First-principles data

Co3NiSi8 (Pmmm), neutral Si vacancy (next to 4 Co), 24-atom cell; LDA; density of states within about 0.4 eV of the Fermi level: 0.354 states/eV per atom
rhombohedral Al<sub>6</sub>As (R-3m), Ge at the Al position (next to 5 Al and 1 As), with 2.08% germanium; r²SCAN (remark: doubtful: the average over energy may be far from the value at the Fermi level itself, and can even change the other way); density of states within about 0.4 eV of the Fermi level: 0.278 states/eV per atom
LiB4Ge (Pmmm), neutral Li-on-Ge antisite, 24-atom cell; AM05; density of states within about 0.4 eV of the Fermi level: 0.251 states/eV per atom
B27-titanium monoboride; GGA-PBE; density of states within about 0.4 eV of the Fermi level: 0.542 states/eV per atom
hexagonal Cu<sub>6</sub>RhIr (P-6m2); r²SCAN; density of states within about 0.4 eV of the Fermi level: 0.780 states/eV per atom
tetragonal AlZn<sub>2</sub>LaAs (P4/nmm), Cd at the Zn position (4-fold site), with 25% cadmium; PBE+D4; density of states within about 0.4 eV of the Fermi level: 0.334 states/eV per atom
tetragonal NbTiBa<sub>2</sub>O<sub>6</sub> (P4/mmm), Sr at the Ba position, 1 out of 6; GGA-PBE; density of states within about 0.4 eV of the Fermi level: 0.213 states/eV per atom
orthorhombic Ir<sub>2</sub>MoZrSi<sub>2</sub> (Pmn2<sub>1</sub>); LDA; density of states within about 0.4 eV of the Fermi level: 0.572 states/eV per atom
orthorhombic SnAlAg<sub>6</sub> (Pmm2); GGA-PBE; density of states within about 0.4 eV of the Fermi level: 0.291 states/eV per atom
Cd2SSe (R-3m); vdW-DF2; density of states within about 0.4 eV of the Fermi level: 0.124 states/eV per atom
rhombohedral WZrCB (R3m), neutral native W interstitial, periodic cell with 28 atoms; GGA-PBE; density of states within about 0.4 eV of the Fermi level: 0.337 states/eV per atom
rhombohedral Si<sub>2</sub>CGe (R3m), neutral interstitial O, periodic cell with 28 atoms; r²SCAN; density of states within about 0.4 eV of the Fermi level: 0.091 states/eV per atom
rhombohedral lithium aluminide (R-3m), +2% biaxial strain in the (111) plane; GGA-PBEsol; density of states within about 0.4 eV of the Fermi level: 0.189 states/eV per atom
orthorhombic Fe<sub>2</sub>CuSr<sub>3</sub>O<sub>6</sub> (Pmmm); GGA-PBEsol; density of states within about 0.4 eV of the Fermi level: 0.316 states/eV per atom; spin polarisation near the Fermi level: -60.12 %; largest spin moment on one atom: 2.651 μB
Ti8Si7Ge (C2/m), neutral Ti vacancy (site 3 of 3), 32-atom cell; GGA-PBEsol; density of states within about 0.4 eV of the Fermi level: 0.634 states/eV per atom
Au3Al2GaTe6 (Cm); GGA-PBEsol; density of states within about 0.4 eV of the Fermi level: 0.265 states/eV per atom; energy of mixing from AuGaTe2 and AuAlTe2 in the R3m structure: -2.092 meV/atom
HfPtSe3Te (P3m1), P substituting for Se (site 2 of 3), under -1% of biaxial strain in the (0001) plane, 16.7% P; optB88-vdW; density of states within about 0.4 eV of the Fermi level: 0.280 states/eV per atom
L12 Cu<sub>3</sub>Au (Pm-3m); RPBE; density of states within about 0.4 eV of the Fermi level: 0.291 states/eV per atom
tetragonal Ni<sub>11</sub>Ge<sub>2</sub>Te<sub>4</sub> (P4mm); PBE+D3(BJ); density of states within about 0.4 eV of the Fermi level: 0.652 states/eV per atom
Sn2Si4CGe5 (P1); GGA-PBEsol; density of states within about 0.4 eV of the Fermi level: 0.138 states/eV per atom
orthorhombic PtSi (Pnma), Zn substituting for Pt, 6.25% Zn; LDA; density of states within about 0.4 eV of the Fermi level: 0.259 states/eV per atom
monoclinic Al<sub>2</sub>GaAs<sub>3</sub> (C2/m); r²SCAN; density of states within about 0.4 eV of the Fermi level: 0.395 states/eV per atom
trigonal Mo<sub>2</sub>TiWTe<sub>8</sub> (P3m1), neutral Te vacancy (site 8 of 8), periodic cell with 36 atoms; rev-vdW-DF2; density of states within about 0.4 eV of the Fermi level: 0.409 states/eV per atom
trigonal Ge<sub>3</sub>C (P3m1); GGA-PBE; density of states within about 0.4 eV of the Fermi level: 0.128 states/eV per atom
Ag10Cu2Sn3Sb (Pm), neutral Ag vacancy (site 6 of 10), 32-atom cell; GGA-PBEsol; density of states within about 0.4 eV of the Fermi level: 0.283 states/eV per atom
trigonal HfTi<sub>2</sub>CN<sub>2</sub> (P3m1), +2.4% biaxial strain in the (0001) plane; GGA-PBE; density of states within about 0.4 eV of the Fermi level: 0.340 states/eV per atom
tetragonal Ta<sub>2</sub>Se (P4/nmm), neutral Ta vacancy (8-fold site), periodic cell with 24 atoms; r2SCAN+D3(BJ); density of states within about 0.4 eV of the Fermi level: 0.439 states/eV per atom
monoclinic AlMo<sub>4</sub>Mg (C2/m); GGA-PBEsol; density of states within about 0.4 eV of the Fermi level: 0.780 states/eV per atom
monoclinic Mo<sub>2</sub>W<sub>2</sub>STe<sub>7</sub> (Pm); PBE+rVV10L; density of states within about 0.4 eV of the Fermi level: 0.347 states/eV per atom
orthorhombic Co<sub>2</sub>FeMnB<sub>2</sub> (Fmm2); GGA-PBE; density of states within about 0.4 eV of the Fermi level: 0.800 states/eV per atom; spin polarisation near the Fermi level: -12.91 %; largest spin moment on one atom: 1.632 μB
TaNbS2Te2 (P-6m2), Br substituting for Te, 25% Br; r2SCAN+D3(BJ)-ATM (remark: doubtful); density of states within about 0.4 eV of the Fermi level: 0.613 states/eV per atom
cubic Al<sub>2</sub>NiRu (Fm-3m), Au at the Ni position, 1 out of 8; LDA; density of states within about 0.4 eV of the Fermi level: 0.414 states/eV per atom